According to PBEsol on HSE06 geometries, the Si$_{Ge}$–Ga$_{Ge}$ pair in tetragonal GeO$_{2}$ (charge +1, spin 1, about Cs symmetry, nucleus: Ge with 6 O at 1.82 to 1.98 Å, 1.98 Å from the atom with the most spin) (remark: not a gapped ground state in this method; the isotropic part lacks core polarization) has an a$_{iso}$(⁷³Ge) of 3.95 MHz and an anisotropic ⁷³Ge hyperfine coupling constant b (A∥ = a + 2b) of 0.08 MHz.

At the r2SCAN on HSE06 geometries level, the V$_{Ge}$–In$_{Ge}$ pair in Ge (at the measured lattice, charge -2, spin 1/2, about C2h symmetry, nucleus: Ge with 4 Ge at 2.44 to 2.45 Å, 4.13 Å from the atom with the most spin, mean of 4 alike, the higher in isotropic coupling's size of 2 such) (remark: probably depends on the cell's size; sensitive to the k-mesh; the isotropic part lacks core polarization) shows an a$_{iso}$(⁷³Ge) of -3.37 MHz and an anisotropic ⁷³Ge hyperfine coupling constant b (A∥ = a + 2b) of -0.96 MHz.